4H-SiC (space group P63mc), vacancy of C, 4H polytype, charge -1, spin 1/2, on the quasi-cubic site of C, about Cs symmetry, nucleus: Si with 3 C at 1.95 to 2.07 Å and 1 Si at 2.55 Å, 2.77 Å from the atom with the most spin
functional: r2SCAN on HSE06 geometries
remark: rough, as it's sensitive to the k-mesh; the isotropic part lacks core polarization
²⁹Si a_iso: 19.7 MHz
axial component b of the ²⁹Si hyperfine tensor (A∥ = a + 2b): -4.31 MHz

HfO2/SiO2 gate stack on Si(110), Si atom (bonded to 4 O at 1.60 to 1.63 Å; 1.4 Å into the amorphous SiO2 from the Si/SiO2 interface at the channel's upper face) in a stack
functional: HSE06 ΔSCF
remark: atoms' shifts narrowly missed their lab check; one small model of the interface; the frozen core made Si's shifts 12% too large in test molecules; includes this model's interface dipole
Si 2p core-level shift with respect to the mean binding energy in the silicon interior: 2.99 eV

Gd/Nb co-substituted Hf0.5Zr0.5O2 (monoclinic, P21/c) with cation fractions of 12.5% and 12.5%, respectively, relaxed lattice parameters and positions (zero stress), one Hf12Zr12Gd4Nb4O64 SQS, no configurational averaging
functional: r2SCAN
remark: not checked against measurements
average high-frequency dielectric constant ε_∞: 4.85

I adatom on a freestanding 2H-WS2 monolayer
functional: HSE06
favored charge state with the Fermi energy at the gap centre: 0.00 e
most positive thermodynamically stable charge: 0.00 e
most negative thermodynamically stable charge: -1 e

second transition state in the aqueous cleavage of the Si-Si bond of SiH2-SiH2 in the ring SiH2(SiH2)3 (a cluster model of amorphous silicon) by HF2⁻, 3 further explicit waters, etchant at 1 mol/L, associative path; at this point: Si-Si breaks
functional: B3LYP-D4/C-PCM
Si–Si(leaving group) distance: 2.906 Å
abs(ν_imag): 53 cm⁻¹

ZnInGaO4 (space group #160), aluminum dopant on a gallium site (AlGa)
functional: HSE06
only stable charge state: 0.00 e

adsorbate-free Mo (110) facet, F atom (in F4Mo; bonded to Mo, and to Mo of the surface; one of 3 alike) of reacted MoF6 (split into F4Mo (on Mo) and 2 × F (on Mo)), 0.89 nm⁻² coverage
functional: r2SCAN+rVV10
remark: other products may be lower
d_F-Mo: 2.01 Å
F(adsorbate)-Mo(surface) bond distance: 2.18 Å
vertical offset Δz from the highest non-H atom of the pre-adsorption surface: 2.3 Å

gaseous H2NCH2CH2NH2⁺, doublet, cation of: ethylenediamine
functional: ωB97X-D3(BJ)
vibrational zero-point energy: 2.992 eV

CH3CH2CH2CH2 on the Al-terminated (110) surface of Al3Ti
functional: r2SCAN+rVV10//rev-vdW-DF2
remark: the same calculation in rev-vdW-DF2 missed its lab check
formation energy referenced to gas-phase CH4 and H2: 2.65 eV

solid Ru(C14H15)(C5Me5) (C14H15 has SMILES Cc1c2c(c(C)[c-]3cccc13)CCC2), crystal of discrete molecules packed in P-1, 2 f.u. in the primitive cell
functional: PBE0-D4//rev-vdW-DF2
remark: the same calculation in rev-vdW-DF2 missed its lab check on differences between like compounds
energy of sublimation in the static-lattice approximation: 116.5 kJ/mol
heat of sublimation at 298 K (approximated as static energy − 2RT): 111.5 kJ/mol
dispersion component (D4) of the static energy of sublimation: 136.2 kJ/mol

gas-phase dissociation CuCp(thf) → Cu(thf) + Cp, thf: tetrahydrofuran
functional: ωB97M-V//ωB97X-D3(BJ)
remark: not checked against measurements
BDE(0 K): 3.13 eV

GaN(10-10) surface with every top-layer Ga capped by one NH2 and every top-layer N capped by one H, reaction N-GaMe2* + H → N-GaMe(CH2)* + H2 (hydrogen abstraction by a radical; following N-H* + GaMe3 → N-GaMe2* + CH4; the grafted Ga is bonded to one N and one NH2 of the surface), lateral cell area of 0.99 nm²
functional: RPBE//r2SCAN+rVV10
remark: not checked against measurements
ΔE_ads before reaction (negative if bound): 0.11 eV
energy of the separated products relative to the separated reactants: -0.24 eV
reaction energy from separated reactants to separated products, best site found: -0.28 eV
energy change from separated reactants to products still adsorbed on the surface: -0.22 eV
ΔE_des of the gaseous product: -0.02 eV

ZrNi2 (space group #227), r²SCAN geometry
functional: r2SCAN + Boltzmann transport with a constant mean free path
remark: this method missed its lab check; the lattice has imaginary phonons at 295 K in one or more functionals; the mean Hall coefficient's sign depends on the scattering that is assumed; the bands' parts of the mean Hall coefficient nearly cancel, so unequal scattering could change even its sign
low-field Hall coefficient R_0 at T = 295 K: -0.235 ×10⁻¹⁰ m³/C

HfZrO4 (space group #7), interstitial iron atom (Fe_i), chemically ordered alloy, most stable configuration on the diffusion path
functional: PBEsol
remark: a rival form or path lies close; the supercell may bias an open shell's anisotropy; not checked against measurements
lowest principal value of the elastic dipole tensor for q = +3, E_F = E_VBM (positive = expansive): 11.3 eV
elastic dipole P_mid (intermediate eigenvalue, positive for outward expansion of the crystal), charge +3, E_F = VBM: 13.5 eV
highest principal component of the elastic dipole tensor, P_max (charge state +3, Fermi level at the valence band maximum, positive for expansion of the host): 31.0 eV

amorphous InGaZnO_x (In/Ga/Zn molar ratio 3/2/1), O atom (bonded to 2 In, 1 Ga and 1 Zn; 3.65 Å from the defect) at interstitial H (charge -1; as a hydroxyl; nearest metals Ga at 2.3 Å, Zn at 2.5 Å, Ga at 2.6 Å, In at 2.8 Å and In at 2.8 Å)
functional: r2SCAN
remark: not checked against measurements; a learned potential made the glass; metals trap two of the electrons, and in HSE06 such forms are almost never as stable as charge +1; includes a lasting rearrangement of the glass; without the cell's charged background, about 0.2 eV higher per unit of positive charge; with the core hole its sign may differ
initial-state O 1s core-level binding energy shift relative to the O average in the defect-free film: -0.60 eV
O 1s binding energy shift in the initial-state approximation, relative to the same atom without the defect: 0.00 eV

the reaction SiF3I* → SiF3* + I* on Ru/Si-terminated CsCl-type RuSi(110)
functional: harmonic transition-state theory on RPBE//rev-vdW-DF2
remark: the reactant is unbound in this method, so this means little
log₁₀ of the forward rate constant k_f (s⁻¹) at 200 °C: 7.6
log₁₀ of the forward rate constant k_f (s⁻¹) at 300 °C: 8.4
log₁₀ of the forward rate constant k_f (s⁻¹) at 400 °C: 9.0

titanium-doped tetragonal-phase HfO2 (P42/nmc), doping level 6.25% of cation sites, coherent with the (001) plane of the polar phase at -2% biaxial strain, in its own most stable orientation, one SQS supercell (Hf30Ti2O64)
functional: PBEsol
remark: not checked against measurements; the tetragonal cell is distorted, and is tetragonal only on average
computed bandgap energy (counting any defect levels): 3.44 eV

Pt3Al (space group Pm-3m), r2SCAN structure
functional: LAK + Boltzmann transport with a constant mean free path
remark: the same calculation in r2SCAN missed its lab check; the lattice has imaginary phonons at 295 K in one or more functionals
low-field Hall coefficient R_0 at T = 295 K: 2.08 ×10⁻¹⁰ m³/C

zinc-blende InP (space group F-43m), Ga on P's site, charge -2, atom: P with 4 In at 2.53 to 2.60 Å, 4.2 Å from the defect
functional: r2SCAN
ground-state q_Bader(P): -0.84 e
Δq_Bader(P) relative to the pristine bulk: 0.00 e

dissociative electron capture by gaseous GeFI2 to give GeI2 + F⁻
functional: CCSD(T)//ωB97X-D3(BJ)
remark: not checked against measurements
reaction threshold energy from thermochemistry at 0 K: 0.10 eV

pair of neutral Mn and Cd atoms in vacuum, lowest state found, referenced to the free atoms
functional: scalar-relativistic Hartree-Fock
remark: not checked against measurements
pair potential V(r) at r = 0.3 Å: 7760.7 eV
pair potential V(r) at r = 0.35 Å: 5221.9 eV
pair potential V(r) at r = 0.4 Å: 3642.1 eV
pair potential V(r) at r = 0.45 Å: 2625.0 eV
pair potential V(r) at r = 0.5 Å: 1942.2 eV
pair potential V(r) at r = 0.6 Å: 1047.6 eV

one H2 molecule on free-standing graphene with a divacancy whose 4 rim atoms are replaced by O
functional: transition-state theory on HSE06-D3(BJ) on r2SCAN+rVV10 geometries
remark: not checked against measurements; rough, by a factor of ten or more; no tunnelling
log10 of the through-sheet barrier-crossing rate (s⁻¹ per pore, from the gas phase at 1 bar, 25 °C): -31.7
log10 of the through-sheet barrier-crossing rate (s⁻¹ per pore, from the gas phase at 1 bar, 400 °C): -10.4

amorphous In-Zn mixed oxide with a molar In-to-Zn ratio of 5:1, In atom (with a share of the trapped electrons; neighbours O at 2.16, 2.22, 2.26, 2.26 and 2.34 Å; nearest metal Zn at 3.12 Å; 5.85 Å from the defect) at interstitial H (charge -1; as a hydroxyl; nearest metals In at 2.6 Å, In at 2.7 Å, In at 2.8 Å, In at 2.9 Å and In at 2.9 Å)
functional: HSE06 ΔSCF on r2SCAN geometries
remark: not checked against measurements; a learned potential made the glass; it may ionize in a larger cell; metals trap two of the electrons, and in HSE06 such forms are almost never as stable as charge +1; includes a lasting rearrangement of the glass; without the cell's charged background, about 0.2 eV higher per unit of positive charge
In 3d binding energy relative to the average for indium in the defect-free film: -0.65 eV

[As(C2H3O2)(OH)2]⁰(aq), trigonal pyramidal, singlet, ligand bound by 1 carboxyl O; ligand, in any protonation state: acetate
functional: B3LYP-D4/C-PCM with no outer waters
O–H bond length of the H with the most positive partial charge: 0.973 Å
vibrational ZPE: 203.8 kJ/mol
coordination number of As: 3